Calculated properties

With ωB97M-V//ωB97X-D3(BJ), we obtain for the gas-phase reaction Al(CH₃O)F₂ + CH₃OH → Al(CH₃O)₂F + HF a ΔrH(298 K) of 44.5 kJ/mol, a reaction Gibbs free energy (T = 100 °C, p = 1 bar) of 51.5 kJ/mol, a reaction Gibbs free energy (T = 200 °C, p = 1 bar) of 53.8 kJ/mol, a reaction Gibbs free energy (T = 300 °C, p = 1 bar) of 56.1 kJ/mol and a reaction Gibbs free energy (T = 400 °C, p = 1 bar) of 58.4 kJ/mol.

Calculations on the bimolecular gas-phase insertion step GeH₂ + B(CH₃)₃ → CH₃B(CH₃)GeH₂CH₃ with PBE0-D3(BJ)//ωB97X-D3(BJ) yield a ΔrH(298 K) of -137.4 kJ/mol.

With CCSD(T)//ωB97X-D3(BJ), we obtain for CoCl₂ + AlH(CH₃)₂ → CoHCl + Al(CH₃)₂Cl (gas-phase ligand exchange) (remark: not checked against measurements) a ΔrH(298 K) of -15.9 kJ/mol.

With ωB97M-V//ωB97X-D3(BJ), we obtain for the gas-phase protolysis Ni(tmeda)ClF + HF → Ni(tmeda)F2 + HCl (tmeda: tetramethylethylenediamine) (remark: this method missed its lab check on transition metals' reaction enthalpies) a ΔrH(298 K) of 58.5 kJ/mol, a reaction Gibbs free energy (T = 100 °C, p = 1 bar) of 57.3 kJ/mol, a reaction Gibbs free energy (T = 200 °C, p = 1 bar) of 56.9 kJ/mol, a reaction Gibbs free energy (T = 300 °C, p = 1 bar) of 56.5 kJ/mol and a reaction Gibbs free energy (T = 400 °C, p = 1 bar) of 56.1 kJ/mol.

Calculations on the gas-phase protolysis Ni(acac)2 + HN(CH3)2 → Ni(N(CH3)2)(acac) + Hacac (Hacac: acetylacetone (enol), acac: acetylacetonate) with ωB97M-V//ωB97X-D3(BJ) (remark: this method missed its lab check on transition metals' reaction enthalpies; a ground state's spin is unsure) yield a ΔrH(298 K) of 116.8 kJ/mol, a reaction Gibbs free energy (T = 100 °C, p = 1 bar) of 110.6 kJ/mol, a reaction Gibbs free energy (T = 200 °C, p = 1 bar) of 108.8 kJ/mol, a reaction Gibbs free energy (T = 300 °C, p = 1 bar) of 106.8 kJ/mol and a reaction Gibbs free energy (T = 400 °C, p = 1 bar) of 104.9 kJ/mol.

Calculations on the gas-phase protolysis Ru(CH3)Cp(CO)2 + HCOOH → Ru(HCOO)(CH3)(CO)2 + CpH with ωB97M-V//ωB97X-D3(BJ) (remark: this method missed its lab check on transition metals' reaction enthalpies) yield a ΔrH(298 K) of 98.2 kJ/mol, a reaction Gibbs free energy (T = 100 °C, p = 1 bar) of 93.9 kJ/mol, a reaction Gibbs free energy (T = 200 °C, p = 1 bar) of 92.4 kJ/mol, a reaction Gibbs free energy (T = 300 °C, p = 1 bar) of 91.0 kJ/mol and a reaction Gibbs free energy (T = 400 °C, p = 1 bar) of 89.5 kJ/mol.

Calculations on Ti(CH₃)₃Br + Al(CH₃)₃ → Ti(CH₃)₄ + Al(CH₃)₂Br (gas-phase ligand exchange) with ωB97M-V//ωB97X-D3(BJ) (remark: not checked against measurements) yield a ΔrH(298 K) of 29.4 kJ/mol, a reaction Gibbs free energy (T = 100 °C, p = 1 bar) of 29.7 kJ/mol, a reaction Gibbs free energy (T = 200 °C, p = 1 bar) of 29.7 kJ/mol, a reaction Gibbs free energy (T = 300 °C, p = 1 bar) of 29.5 kJ/mol and a reaction Gibbs free energy (T = 400 °C, p = 1 bar) of 29.4 kJ/mol.

Calculations on the gas-phase ligand exchange GeH4 + BCl3 → GeH3Cl + BHCl2 with r2SCAN-D4//ωB97X-D3(BJ) (remark: not checked against measurements) yield a ΔrH(298 K) of 12.1 kJ/mol.

With CCSD(T)//ωB97X-D3(BJ), we obtain for the gas-phase reaction MoO₂Cl₂ + CH₃SH → MoO₂(CH₃S)Cl + HCl (remark: the same calculation in ωB97M-V missed its lab check on transition metals' reaction enthalpies) a ΔrH(298 K) of 17.0 kJ/mol.

Calculations on the gas-phase reaction AlH(CH₃)(NH₂) + NH₃ → AlH(NH₂)₂ + CH₄ with PW6B95-D3(BJ)//ωB97X-D3(BJ) yield a ΔrH(298 K) of -91.4 kJ/mol.

With PBE0-D3(BJ)//ωB97X-D3(BJ), we obtain for the gas-phase reaction Zr(CH₃O)Cl₃ + CH₃OH → Zr(CH₃O)₂Cl₂ + HCl (remark: the same calculation in ωB97M-V missed its lab check on transition metals' reaction enthalpies) a ΔrH(298 K) of 12.5 kJ/mol.

Calculations on Hf(CH₃)Cl₃ + Al(CH₃)₃ → Hf(CH₃)₂Cl₂ + Al(CH₃)₂Cl (gas-phase ligand exchange) with CCSD(T)//ωB97X-D3(BJ) (remark: not checked against measurements) yield a ΔrH(298 K) of 24.9 kJ/mol.

Calculations on the gas-phase ligand exchange Ru(acac)2(CO)2 + AlH3 → RuH(acac)(CO)2 + AlH2(acac) (acac: acetylacetonate) with r2SCAN-D4//ωB97X-D3(BJ) (remark: not checked against measurements) yield a ΔrH(298 K) of -196.7 kJ/mol.

With PBE0-D3(BJ)//ωB97X-D3(BJ), we obtain for the gas-phase protonolysis of (MeCp)Rh(chd) by CH₃OH, giving Rh(CH₃O)(chd) and MeCpH (MeCpH: 1-methylcyclopentadiene, chd: 1,3-cyclohexadiene) (remark: the same calculation in ωB97M-V missed its lab check on transition metals' reaction enthalpies) a ΔrH(298 K) of 173.6 kJ/mol.

With PBE0-D3(BJ)//ωB97X-D3(BJ), we obtain for the gas-phase protolysis MoOCl4 + CH3CH2OH → MoO(CH3CH2O)Cl3 + HCl (remark: the same calculation in ωB97M-V missed its lab check on transition metals' reaction enthalpies) a ΔrH(298 K) of -35.9 kJ/mol.

Calculations on the vapor-phase conversion of Ta(CH₃)₃Cl₂ and CH₃ into Ta(CH₃)₃Cl and CH₃Cl by an abstraction mechanism with PBE0-D3(BJ)//ωB97X-D3(BJ) (remark: the same calculation in ωB97M-V missed its lab check on transition metals' reaction enthalpies; strong spin-orbit coupling is left out) yield a ΔrH(298 K) of 69.3 kJ/mol.

With PW6B95-D3(BJ)//ωB97X-D3(BJ), we obtain for the gas-phase ligand exchange SiF4 + Al(N(CH3)2)3 → SiF3N(CH3)2 + Al(N(CH3)2)2F (remark: not checked against measurements) a ΔrH(298 K) of -39.6 kJ/mol.

With CCSD(T)//ωB97X-D3(BJ), we obtain for the bimolecular gas-phase insertion step SiF₂ + SiBr₄ → SiBr₃SiBrF₂ a ΔrH(298 K) of -139.0 kJ/mol.

With PBE0-D3(BJ)//ωB97X-D3(BJ), we obtain for the gas-phase reaction WH₃(O)Cl + H₂ → WH₄(O) + HCl (remark: the same calculation in ωB97M-V missed its lab check on transition metals' reaction enthalpies) a ΔrH(298 K) of 182.7 kJ/mol.

Calculations on the gas-phase ligand exchange Ir(EtCp)(cod) + AlH3 → IrH(cod) + AlH2(EtCp) (cod: 1,5-cyclooctadiene) with PBE0-D3(BJ)//ωB97X-D3(BJ) (remark: not checked against measurements) yield a ΔrH(298 K) of 142.0 kJ/mol.

Calculations on the gas-phase ligand exchange WH2Cl4 + BH3 → WH3Cl3 + BH2Cl with CCSD(T)//ωB97X-D3(BJ) (remark: not checked against measurements) yield a ΔrH(298 K) of -58.2 kJ/mol.

Calculations on the oxidative addition of H₂ to Rh(hfac)(CO)₂ in the gas phase, giving RhH₂(hfac)(CO)₂ (hfac: hexafluoroacetylacetonate) with ωB97M-V//ωB97X-D3(BJ) (remark: this method missed its lab check on transition metals' reaction enthalpies) yield a ΔrH(298 K) of 24.7 kJ/mol, a reaction Gibbs free energy (T = 100 °C, p = 1 bar) of 67.9 kJ/mol, a reaction Gibbs free energy (T = 200 °C, p = 1 bar) of 80.1 kJ/mol, a reaction Gibbs free energy (T = 300 °C, p = 1 bar) of 92.4 kJ/mol and a reaction Gibbs free energy (T = 400 °C, p = 1 bar) of 104.8 kJ/mol.

With PBE0-D3(BJ)//ωB97X-D3(BJ), we obtain for the gas-phase oxidative addition RhCp(CO) + PH3 → RhH(PH2)Cp(CO) (remark: the same calculation in ωB97M-V missed its lab check on transition metals' reaction enthalpies) a ΔrH(298 K) of -177.8 kJ/mol.

With PBE0-D3(BJ)//ωB97X-D3(BJ), we obtain for the gas-phase reaction Mo(CH₂CHCH₂)₄ + HCl → Mo(CH₂CHCH₂)₃Cl + CH₃CHCH₂ (remark: the same calculation in ωB97M-V missed its lab check on transition metals' reaction enthalpies) a ΔrH(298 K) of -64.2 kJ/mol.

Calculations on the gas-phase reaction Ru(dmbd)(CO)2 + C6H5OH → RuH(OC6H5)(dmbd)(CO)2 (second reactant: a molecular model of a phenolic hydroxyl; surface modeled: an oxidised carbon mask, or a resist; dmbd: 2,3-dimethylbutadiene) with PBE0-D3(BJ)//ωB97X-D3(BJ) (remark: not checked against measurements) yield a ΔrH(298 K) of -17.1 kJ/mol.

Calculations on InF₃ + BBr₃ → InBrF₂ + BBr₂F (gas-phase ligand exchange) with PW6B95-D3(BJ)//ωB97X-D3(BJ) (remark: not checked against measurements) yield a ΔrH(298 K) of -153.5 kJ/mol.

With PW6B95-D3(BJ)//ωB97X-D3(BJ), we obtain for Ta(CH₃)₂Br₃ + Al(CH₃)₃ → Ta(CH₃)₃Br₂ + Al(CH₃)₂Br (gas-phase ligand exchange) (remark: not checked against measurements) a ΔrH(298 K) of -16.6 kJ/mol.

With PW6B95-D3(BJ)//ωB97X-D3(BJ), we obtain for the protolysis reaction Al(CH₃)₃(g) + (CH₃)₂NNH₂(g) → Al(CH₃N(CH₃)NH)(CH₃)₂(g) + CH₄(g) a ΔrH(298 K) of -111.7 kJ/mol.

With ωB97M-V//ωB97X-D3(BJ), we obtain for the gas-phase reaction GeH₃I + HI → GeH₂I₂ + H₂ a ΔrH(298 K) of -60.6 kJ/mol, a reaction Gibbs free energy (T = 100 °C, p = 1 bar) of -52.1 kJ/mol, a reaction Gibbs free energy (T = 200 °C, p = 1 bar) of -49.9 kJ/mol, a reaction Gibbs free energy (T = 300 °C, p = 1 bar) of -47.9 kJ/mol and a reaction Gibbs free energy (T = 400 °C, p = 1 bar) of -46.0 kJ/mol.

With PBE0-D3(BJ)//ωB97X-D3(BJ), we obtain for the gas-phase silylation reaction RhCl₃ + SiH₂Cl₂ → Rh(SiHCl₂)Cl₂ + HCl (remark: not checked against measurements; a ground state's spin is unsure) a ΔrH(298 K) of -93.8 kJ/mol.

Calculations on gas-phase MoO₂Br₂ + CH₃C(O)OH ⟶ MoO₂(CH₃C(O)O)Br + HBr with CCSD(T)//ωB97X-D3(BJ) (remark: the same calculation in ωB97M-V missed its lab check on transition metals' reaction enthalpies) yield a ΔrH(298 K) of 9.3 kJ/mol.

Calculations on the gas-phase protonolysis of (MeCp)Rh(chd) by N₂H₄, giving Rh(NH₂NH)(chd) and MeCpH (MeCpH: 1-methylcyclopentadiene, chd: 1,3-cyclohexadiene) with PW6B95-D3(BJ)//ωB97X-D3(BJ) (remark: the same calculation in ωB97M-V missed its lab check on transition metals' reaction enthalpies) yield a ΔrH(298 K) of 147.6 kJ/mol.